formula, symmetry, method, remark, bulk modulus [GPa], experiment
perovskite strontium chromite, -, r²SCAN+rVV10, -, 199, "bulk modulus = 178 GPa (perovskite, 298 K, high-pressure x-ray diffraction)"
Mo2WC3, P-6m2, PBEsol, -, 385, -
barium iron niobate, P4/mmm, PET-OMat-S (machine-learned potential), not the ground state, 139, -
Ta2Nb, P-3m1, PET-OMat-S (machine-learned potential), -, 179, -
InSbSe2Te, R3m, PET-MAD-S 1.6+D3(BJ) (machine-learned potential), -, 37, -
ordered Ga0.5In0.5Sb, P3m1, PET-MAD-S 1.6 (machine-learned potential), -, 44, -
HfTiPt2S8, C2/m, PET-MAD-S 1.6 (machine-learned potential), -, 43, -
Al2CuRu, P4/mmm, PET-OMat-S (machine-learned potential), -, 154, -